Simulation summary

Crystal	Space group	Case	Functional	Remark	Result
cubic Ni-Al compound NiAl	No. 221	uniaxial strain εzz, z ⊥ (111), εxx = εyy = εxy = 0	r²SCAN	-	relative change in volume ΔV/V0 under 1.2% tensile strain 1.2 %; relative change in volume ΔV/V0 under 3% tensile strain 3.0 %; relative change in volume ΔV/V0 under 6% tensile strain 6.0 %; relative change in volume ΔV/V0 under 9% tensile strain 9.0 %; relative change in volume ΔV/V0 under 12% tensile strain 12.0 %
stepped H-terminated 4H-SiC(000-1) surface with bilayer-high steps	-	reaction SiH3(g) + H* → SiH4(g) (abstraction by a radical) at a surface Si atom at a step's edge, 2.62 nm² simulation cell	transition-state theory on ωB97M-V//r2SCAN+rVV10	r2SCAN+rVV10 missed its lab check on barriers; a barrierless path may exist	log rate (base 10, s⁻¹ per free site) with the gas at 1 Torr as the initial state, at 1100 °C 4.4; log rate (base 10, s⁻¹ per free site) with the gas at 1 Torr as the initial state, at 1350 °C 4.5
cyclo[CH(SiH)CHCHCHCH]* → Cp(ads) + SiH* on the Si-terminated (10-12) surface of NbSi2	-	-	harmonic transition-state theory on RPBE//rev-vdW-DF2	-	log10 of the forward rate constant in s⁻¹ at 200 °C 10.3; log10 of the forward rate constant in s⁻¹ at 300 °C 11.1; log10 of the forward rate constant in s⁻¹ at 400 °C 11.6; base-10 logarithm of the per-site reverse rate constant in s⁻¹ at 300 °C and unit coverages 7.6
gaseous MoH(CO)2⁺	-	triplet, cation of: dicarbonylhydridomolybdenum	ωB97M-V//ωB97X-D3(BJ)	a ground state's spin is unsure	electronic energy of the quintet relative to the triplet 0.04 eV
a (001) superlattice of perovskite SrTiO3 and BaTiO3	-	3 and 1 cation planes in turn, stress-free, space group Pc, pseudocubic axes a ≤ b, single domain at 0 K and fixed strain	PBEsol	the same calculation in r2SCAN+rVV10 missed its lab check; seems to include a switch that may be irreversible; the cell is polar, so this may be a frozen ferroelectric's response; omits the quantum motion that keeps real SrTiO3 non-polar	k value normal to the layers between fields of ±1 MV/cm 272; polarization induced by 1 MV/cm (normal to the layers, in the stiffer sense) 9.27 μC/cm²; energy density stored at 1 MV/cm (normal to the layers, in the stiffer sense) 3.97 J/cm³; polarization induced by 1 MV/cm (normal to the layers, in the softer sense) 38.77 μC/cm²; energy density stored at 1 MV/cm (normal to the layers, in the softer sense) 3.44 J/cm³
gas-phase dissociative ionization e⁻ + Zn(OiPr) → Zn⁺ + OiPr + 2 e⁻	-	-	PBE0-D3(BJ)//ωB97X-D3(BJ)	not checked against measurements	reaction threshold energy from thermochemistry at 0 K 10.51 eV
polar orthorhombic (Pca21) ZrO2 with Ce on 6.25% of the cation sites	-	(111) film at -1% biaxial strain, one quasi-random Zr30Ce2O64 cell	PBEsol	not checked against measurements	one third of the trace of the static dielectric tensor at fixed strain 27.1; static dielectric constant normal to the film at fixed strain 27.9; one third of the trace of the optical dielectric tensor 5.68; static dielectric constant along the long a axis at fixed strain 23.1; static dielectric tensor component ε22 at constant strain 29.0; polar-axis (c) static dielectric constant, strain-clamped 29.2
interstitial H near the interface of HfO2 on Si(001)	-	0.3 Å into the Si from interface 1, the upper (001) face of Si against HfO2, bonded to 1 O at charge +1, bonded to 2 Hf at charge -1	HSE06	one site in one model; its depth differs with its charge	net magnetic moment (spin only) in charge state -1 0.00 Bohr magnetons; H–Hf bond length, the shortest bond of the H atom, in charge state -1 2.018 angstrom; IAO-based partial atomic charge on H at total charge -1 -0.33 e
substitutional Ag at a lattice site 2.2 Å below the stepped Ir(211) surface	-	-	rev-vdW-DF2	-	height of Ag relative to the top atomic plane of the clean surface -2.30 angstrom; shift of Ag from its lattice site 0.05 angstrom; minimum Ag–Ir interatomic distance 2.69 angstrom; Bader charge on Ag 0.17 e; largest shift in a host atom's position 0.06 angstrom
SiFI2 adspecies on the Si termination of Mo3Si(110)	-	-	rev-vdW-DF2	-	net Bader charge of the adsorbate -0.34 e; work function shift on adsorption at 1 adsorbate per 1.35 nm² 0.18 eV; highest-frequency harmonic mode of the adsorbate 811 cm⁻¹
(10-10) surface of wurtzite ZnO with 6.0 HCl per nm² adsorbed on the bare surface	-	in-plane supercell area: 1.34 nm2	r2SCAN+rVV10	from a provisional projection	initial-state average ICOHP of the back bonds to Zn left unbroken, for surface O that gains 1 added H neighbors -2.56 eV; final-state average ICOHP of the unbroken back bonds to Zn of surface O atoms having 1 added H neighbors -1.64 eV
wurtzite ZnO in which Li replaces 8.33% of the cations and 4.17% of the O sites are left vacant for charge compensation	-	zero stress, one Zn44Li4O46 special quasirandom structure (SQS)	r2SCAN+rVV10	not checked against measurements	a-axis length 3.228 angstrom; unit-cell edge c 5.203 angstrom
hcp Ru(0001) on both sides of 7 Si atoms per nm²	-	stacking from bottom to top, close-packed rows parallel	r²SCAN	this method missed its lab check; an idealized interface; a lower structure may exist	lowest work of separation over all cuts 4.64 J/m²
interstitial O near the interface of amorphous Al2O3 on amorphous InGaZnO4	-	0.8 Å into the amorphous InGaZnO4 from interface 1, bonded to 1 O at charge +2, bonded to 1 Al + 1 Ga + 1 Zn at charge -2	TASK	one site in one model; the same calculation in HSE06 missed its lab check	effective correlation energy U for defect charge q = +1 0.41 eV
monoclinic (P21/c) Hf0.5Zr0.5O2	-	clamped to the polar phase's (111) plane at +3% biaxial strain, in its own lowest orientation, one quasi-random Hf16Zr16O64 cell	HSE06 on r2SCAN+rVV10 geometries	not checked against measurements	ΔE relative to the polar Pca2_1 film -48.8 meV per formula unit
antipolar o-HfO2 (100) film (Pbca, freestanding, 4 cation layers thick)	-	hkl relative to a 10.0 Å × 5.2 Å × 5.0 Å cell, unpassivated	LDA on r2SCAN+rVV10 geometries	not checked against measurements; it may have no barrier to the lower form; only metastable	γ_surf (mean of both faces) 2.16 J/m²; relative energy with the bulk monoclinic (P21/c) phase set to zero 916.5 meV per cation; magnitude of the vacuum-level step across the film 0.00 eV